Calculated properties

compound, symmetry, functional, remark, maximum zone-center phonon frequency (no LO-TO splitting) [1/cm]
In2BSb3, No. 119, PBEsol, without LO-TO splitting, 453